Simulation summary

| crystal | system | theory | remark | effective activation Gibbs energy at 25 °C (maximum rise above the lowest preceding minimum, reactants included) [kJ mol⁻¹] |
|---|---|---|---|---|
| the aqueous cleavage of the Si-Ge bond of SiF3-Ge(SiH3)3 (a cluster model of SiGe) by F⁻ | 3 further explicit waters, etchant at 1 mol/L, an alternative to the lowest path found, associative path | r2SCAN-D4/SMD//B3LYP-D4 | this method missed its lab check; rough, as a constrained structure stands in for a saddle; ωB97M-V's barriers for Ge and SiGe are far above those from measured etch rates | 26.6 |